[r²SCAN] Ga dangling bond with two As and one O back-bond near the Al2O3/cation-terminated In0.5Ga0.5As(001) interface, 0.5 Å into the In0.5Ga0.5As from interface 1, the upper cation-terminated (001) face of In0.5Ga0.5As against Al2O3, total charge 0, reaction: Ga• + HF → Ga-F + H (remark: one path at one site in one model; the released atom ends up bonded, not free; an end point may not be fully relaxed; more than one step, with one saddle converged; the path dips below its start; the reactants have a lower arrangement; not checked against measurements): forward barrier = 0.62 eV